DFT results

Task: estimate the revTPSS result for W3Mo4 (Fmmm, #69).
Answer: N(E) within ~0.2 eV of EF 0.553 states/eV per atom

Q: What does DFT (r2SCAN) give for InSc4N5 (I4/m, #87)?
A: The static k value is 40.8.

Q: What does DFT (PBEsol) give for HgZnSe2 (P3m1) (+1% uniaxial strain along [0001])?
A: The lowest ω_opt(Γ) (< 0 if imaginary) is 29.56 cm-1.

Q: What does HSE06@PBE give for InAlN2 (P3m1, #156)?
A: The computed energy gap is 1.71 eV.
In the lab, Al0.5In0.5N (alloy, wurtzite, P63mc) shows an optical gap of 2.56 eV (film, sputtered on sapphire, degenerate n-type 10^20-10^21 cm-3, Burstein-Moss shifted).